Simulation summary

When a free-standing (100) film of 3 cation layers cut from body-centred tetragonal (P42/mnm) AlN (hkl relative to a 5.3 Å × 5.3 Å × 3.1 Å cell, unpassivated) is calculated with r2SCAN+rVV10 (remark: not checked against measurements), the tensile (+) or compressive (−) surface stress along the cell's 3.10 Å axis is -3.15 N/m, the tension-positive surface stress at right angles to the cell's 3.10 Å side is -3.58 N/m and the shear surface stress abs(f12) (axis 1 along the 3.10 Å lattice vector) is 0.00 N/m.